MgSc2SnO6 (R3) was studied in r2SCAN, where its minimum Sn–O interatomic distance equals 2.04 Å, its minimum Sc–O interatomic distance equals 2.05 Å and its minimum Mg–O interatomic distance equals 2.06 Å. Ba3GeO5 (R3m) was studied in r2SCAN, where its minimum Ge–O interatomic distance equals 1.75 Å and its minimum Ba–O interatomic distance equals 2.64 Å. Within r2SCAN, CaZr2H7 (I4mm) is found to have an electric field gradient V_zz at Ca of -1.55 ×10²¹ V/m², an EFG asymmetry parameter η at the Ca site of 0.00, a Ca NQCC (absolute value) of 1.52 MHz and a highest zero-field quadrupole resonance frequency of the Ca nuclei of 0.327 MHz. Within HSE06, Rb2AgI3 (Pnma) is found to have a calculated band gap of 3.7 eV. Within r2SCAN+rVV10, TaNb2Te4S2 (P3m1) is found to have a magnitude of the Ta spin magnetic moment with spin-orbit coupling of 0.31 μB, a magnitude of the Nb spin magnetic moment with spin-orbit coupling of 0.49 μB and a total spin moment M_spin with spin–orbit coupling (SOC) of 0.65 μB per formula unit. Within r2SCAN, K3SiH7 (C2/m) is found to have a hull distance of 57 meV atom⁻¹, a cohesive energy E_c of 2.35 eV/atom and a ρ of 1.57 g/cm3. Within r2SCAN, ErAsTe (Pnma) is found to have a C11 of 130 GPa, a C12 of 55.7 GPa, a C13 of 38.2 GPa, a C22 of 133 GPa, a C23 of 38.4 GPa and a C33 of 122 GPa. Within r2SCAN+rVV10 shifted to the HSE06 gap, Tb2Te3 (Fddd) is found to have an index of refraction along a at a wavelength of 589 nm of 3.99, a refractive index along the b axis at 589 nm of 3.85 and a refractive index at 589 nm for light polarized along c of 3.88.